{"formula": "monoclinic V3Cd4KO12", "sg": "C2/c, monoclinic", "xc": "HSE06", "calculated energy gap [eV]": 3.95}
{"formula": "BaAg5", "sg": "P6/mmm", "xc": "r2SCAN, for the best-conducting or the mean polarisation", "lowest plasmon energy ħω_p (highest-conductivity or averaged polarization) [eV]": 3.36}
{"formula": "beta-PtO2", "sg": "Pnnm", "xc": "Boltzmann equation in PBEsol", "directionally averaged lattice thermal conductivity κ_l at 300 K from the phonon BTE with PBEsol force constants [W/m-K]": 135.98}
{"formula": "GaTeI", "sg": "Pnnm", "xc": "HSE06", "calculated energy gap [eV]": 2.37}
{"formula": "shandite-type Pb2Pd3Se2", "xc": "PBEsol", "electron-phonon resistivity at 300 K along the direction of highest conductivity [μΩ·cm]": 89.01, "resistivity anisotropy ρ_max/ρ_min": 1.33, "resistivity due to phonon scattering at 77 K, calculated with Ziman's formula [μΩ·cm]": 23.14, "phonon-limited TCR at 300 K [% per K]": 0.34, "Drude relaxation time at 300 K [fs]": 7.5, "unscreened plasma energy ħω_p calculated with the PBEsol functional [eV]": 2.47}
{"formula": "tetragonal copper mercury iodide", "sg": "P-42m, tetragonal", "xc": "r²SCAN", "hole effective mass in the heaviest direction [m₀]": 1.49, "valence-band DOS effective mass [m₀]": 2.39, "VB1–VB2 splitting at the VBM [eV]": 0.02, "closest approach in energy of the top valence band to the next lower band around the VBM [eV]": 0.00, "highest conduction- or valence-band effective mass m* in any direction [m₀]": 1.49, "greater of the density-of-states masses m_de and m_dh [m₀]": 2.39}
{"formula": "NaGeP", "sg": "P63mc", "xc": "r2SCAN, averaged at 300 K", "average hole effective mass [m₀]": 0.457}
{"formula": "cubic CdPt2Y", "sg": "Fm-3m, cubic", "xc": "r²SCAN", "E_f [eV atom⁻¹]": -0.89}
{"formula": "orthorhombic ZnRb2Te2", "sg": "Pmmn, orthorhombic", "xc": "r2SCAN+rVV10", "remark": "without LO-TO splitting", "ω_max(Γ) [cm-1]": 233}
{"formula": "orthorhombic tribasic sodium phosphate", "sg": "Pnma, orthorhombic", "xc": "HSE06, on the structure from r2SCAN+rVV10, of the electrons alone, at long wavelengths", "n (HSE06)": 1.452, "optical birefringence from the HSE06 hybrid functional": 0.005, "lab value": "Na3PO4 (P-421c): refractive index 1.493 (at 589 nm, least principal value)"}
{"formula": "orthorhombic Mo2WMg2O8", "sg": "Cmc21, orthorhombic", "xc": "HSE06", "calculated E_g^dir [eV]": 2.80}
{"formula": "RaPd2P", "sg": "P4/nmm", "xc": "isotropic Eliashberg theory in PBEsol", "superconducting T_c within the isotropic approximation to Eliashberg theory [K]": 1.1}
{"formula": "Ca2AuSiI", "sg": "R3m", "xc": "r²SCAN", "calculated energy gap [eV]": 0.00}
{"formula": "NiAs-type platinum monobismuthide", "sg": "P63/mmc, hexagonal", "xc": "r2SCAN+rVV10", "integrated solar absorptance A_sol of an optically flat surface [%]": 29}
{"formula": "Be2GeO4", "sg": "R-3", "xc": "r²SCAN", "total (electronic + ionic) dielectric constant": 6.5}
{"formula": "tetragonal CuNa5O2S", "sg": "P4/mmm, tetragonal", "xc": "r2SCAN, of the electrons alone, at long wavelengths", "index of refraction": 1.788, "birefringence": 0.011}
{"formula": "tetragonal Rh2RuH8", "sg": "P4/mmm, tetragonal", "xc": "r²SCAN", "crystal density [g cm⁻³]": 7.17, "energy relative to competing phases [meV atom⁻¹]": 21, "cohesive energy per atom [eV atom⁻¹]": 3.25, "Fermi-level density of states [per eV per atom]": 0.09}
{"formula": "cubic Sn2Cs2O3", "sg": "I213, cubic", "xc": "r2SCAN+rVV10", "total magnetic moment per atom [μ_B/atom]": 0.00}
{"formula": "tetragonal copper magnesium tin selenide", "sg": "I-42m, tetragonal", "xc": "r2SCAN+rVV10", "total magnetic moment per atom [μ_B/atom]": 0.00}
{"formula": "rhombohedral PbIn", "sg": "R-3m, rhombohedral", "xc": "r²SCAN", "lowest principal value of ρ_e-ph at 300 K from the r2SCAN functional [μΩ·cm]": 23.60, "resistivity ratio of the least conductive to the most conductive direction at the r2SCAN level": 1.12, "r2SCAN electron-phonon resistivity at 77 K in the Ziman approximation [μΩ·cm]": 5.98, "temperature coefficient of the phonon-limited resistivity at 300 K in r2SCAN [% per K]": 0.336, "r2SCAN Drude scattering time τ at 300 K [fs]": 2.8, "unscreened plasma frequency ω_p from the r²SCAN functional [eV]": 8.41}
{"formula": "trigonal Hf2NH2", "sg": "P-3m1, trigonal", "xc": "r²SCAN", "crystal density [g cm⁻³]": 12.71, "cohesive energy per atom [eV atom⁻¹]": 5.51, "Fermi-level density of states [per eV per atom]": 0.281}
{"formula": "orthorhombic Ta3O7F", "sg": "Cmm2, orthorhombic", "xc": "r2SCAN+rVV10", "minimum optical vibrational frequency [cm-1]": 30, "ω_max(Γ) with LO–TO splitting [cm-1]": 976}
{"formula": "orthorhombic PdNa2H3", "sg": "Immm, orthorhombic", "xc": "r²SCAN", "mean atomic volume [Å³/atom]": 12.3}
{"formula": "cubic Pb7HgPd4", "sg": "P-43m, cubic", "xc": "r²SCAN", "total magnetic moment per atom [μ_B/atom]": 0.00}
{"formula": "tetragonal MnKP", "sg": "P4/nmm, tetragonal", "xc": "r2SCAN, averaged at 300 K", "average hole effective mass [m₀]": 0.86}
{"formula": "triclinic Be2NaCsCl6", "sg": "P1, triclinic", "xc": "HSE06", "calculated E_g^dir [eV]": 6.95}
{"formula": "cubic TiBeCs2O4", "sg": "F-43m, cubic", "xc": "r²SCAN", "total magnetic moment per atom [μ_B/atom]": 0.00}
{"formula": "rhombohedral H3OBF4", "sg": "R3, rhombohedral", "xc": "r2SCAN+rVV10", "crystal density [g cm⁻³]": 1.77, "energy relative to competing phases [meV atom⁻¹]": 34, "cohesive energy per atom [eV atom⁻¹]": 4.33}
{"formula": "LiLaSb2", "sg": "I4/mmm", "xc": "r²SCAN", "crystal density [g cm⁻³]": 5.98, "energy relative to competing phases [meV atom⁻¹]": 14, "Fermi-level density of states [per eV per atom]": 0.17}
{"formula": "monoclinic Al2Th2C3", "sg": "C2/m, monoclinic", "xc": "r²SCAN", "E_f [eV atom⁻¹]": -0.45}
{"formula": "CsKSnF4", "sg": "Pnma", "xc": "r2SCAN+rVV10", "total magnetic moment per atom [μ_B/atom]": 0.00}
{"formula": "rhombohedral ZnMgO2", "sg": "R-3m, rhombohedral", "xc": "r²SCAN", "electron effective mass for density of states calculations [m₀]": 0.318, "electron effective mass in the lightest direction [m₀]": 0.307, "heaviest principal electron mass [m₀]": 0.361, "energy of the next band above the CBM at the same k-point, relative to the CBM [eV]": 2.92, "valence-band DOS effective mass [m₀]": 5.805, "lowest hole effective mass in any crystal direction [m₀]": 2.064}